First-principles data

compound; symmetry; case; functional; remark; defect contribution to the mean phonon scattering rate at 0.5 THz [ns⁻¹]; defect contribution to the mean phonon scattering rate at 1 THz [ns⁻¹]; defect contribution to the mean phonon scattering rate at 1.5 THz [ns⁻¹]; defect contribution to the mean phonon scattering rate at 2 THz [ns⁻¹]
ZnInGaO4; R3m; Sb on In's site, ordered model, charge +2, no free-carrier scattering, 1e20 defects/cm³; r2SCAN + T-matrix and Boltzmann transport; "this method missed its lab check on dopants that give free carriers; the defect's scattering is probably a little low; the real, disordered material conducts heat much less well"; 0.015; 0.20; 0.95; 3.0